Calculated properties

Q: What does PBE+D3(BJ) give for a 2D form of ordered Zr$_{0.75}$Hf$_{0.25}$Se$_{2}$ (Pmm2, orthorhombic) (1 layer thick)?
A: The ionization potential is 5.86 eV.

Q: What does r²SCAN give for a 2D form of BN (P$\bar{6}$m2, hexagonal) (5L)?
A: The ionization potential is 6.00 eV.

Q: What does PBE give for the (001) face of monoclinic ZrO$_{2}$ (P2$_{1}$/c, monoclinic) (film thickness 10.4 Å)?
A: The ionization potential is 7.01 eV.

Q: What does PBEsol give for the (010) face of TiGeO$_{4}$ (Cmmm, orthorhombic) (film thickness 6.4 Å)?
A: The ionization potential is 7.88 eV.

Task: estimate the HSE06@PBE result for the (11-20) surface of NaLiCl2 (R-3m) (9.4 Å film).
Answer: ionization potential 7.37 eV

Q: What does PBEsol give for the (010) face of AgBiS (Pnma, orthorhombic) (film thickness 6.6 Å)?
A: The ionization potential is 4.87 eV.

Q: What does LDA give for the (11-20) surface of Zr2IrAuSn2 (R3m) (4.5 Å film)?
A: The ionization potential is 4.16 eV.

Task: estimate the PBEsol result for the (110) surface of MgCdSe2 (I-42d) (10.6 Å film).
Answer: ionization potential 6.00 eV

Q: What does HSE06 give for the (11$\bar{2}$0) face of CuPt-ordered Ga$_{0.5}$Al$_{0.5}$As (film thickness 6.0 Å)?
A: The ionization potential is 5.58 eV.

Q: What does HSE06+D3(BJ)-ATM give for a 2D form of HfSe$_{2}$?
A: The ionization potential is 5.96 eV.

Task: estimate the PBE+D3 result for the (11$\bar{2}$0) face of Cd$_{2}$PI (R3m, rhombohedral) (film thickness 8.7 Å).
Answer: ionization potential 5.16 eV

Q: What does PBEsol give for the (11$\bar{2}$0) face of Ca$_{2}$SbCl (P3m1, trigonal) (film thickness 9.2 Å)?
A: The ionization potential is 4.09 eV.

Q: What does PBE+D3(BJ) give for a sheet of Hf2ZrS6 (C2/m) (2 layers)?
A: The ionization potential is 6.34 eV.

Task: estimate the PBEsol result for the (100) face of ferroelectric NaNO$_{2}$ (film thickness 8.9 Å).
Answer: ionization potential 5.45 eV

Q: What does PBE give for the (100) surface of LuTiO3Cl (C2/m) (14.3 Å film)?
A: The ionization potential is 6.50 eV.

Task: estimate the rVV10 result for a 2D form of PbSnO$_{2}$ (Pmm2, orthorhombic) (1 layer thick) (remark: doubtful).
Answer: ionization potential 5.03 eV

Task: estimate the PBE result for the (100) face of ordered In$_{0.2}$Ga$_{0.8}$As (Imm2, orthorhombic) (film thickness 8.3 Å).
Answer: ionization potential 4.95 eV

Task: estimate the HSE06+D3(BJ) result for the (110) face of Li$_{4}$SrN$_{2}$ (I4$_{1}$/amd, tetragonal) (film thickness 5.4 Å) (remark: doubtful: the step to a band edge, which was taken from another method's bands, may not hold here).
Answer: ionization potential 2.31 eV

Q: What does HSE06 give for the (010) face of ScGaAlN$_{3}$ (Imm2, orthorhombic) (film thickness 4.4 Å)?
A: The ionization potential is 4.99 eV.

Task: estimate the WC result for the (11-20) surface of α-LiGaO2 (R-3m) (8.7 Å film).
Answer: ionization potential 5.97 eV

Task: estimate the LDA result for the (100) face of ordered In$_{0.6}$Al$_{0.4}$As (Imm2, orthorhombic) (film thickness 6.3 Å).
Answer: ionization potential 5.36 eV

Task: estimate the PBEsol result for the (001) surface of Sb2O3 (Pccn) (5.4 Å film).
Answer: ionization potential 6.06 eV

Q: What does PBEsol give for the (010) face of LaSbO$_{4}$ (Pbcn, orthorhombic) (film thickness 19.4 Å)?
A: The ionization potential is 5.32 eV.

Q: What does LDA give for the (010) face of ordered GeS$_{0.2}$Te$_{0.8}$ (Cm, monoclinic) (film thickness 8.2 Å)?
A: The ionization potential is 4.86 eV.